DFT (PBEsol) gives CrS [P63/mmc] (+2.4% biaxial strain in the (0001) plane) a lattice strain perpendicular to the (0001) planes of -1.812 %.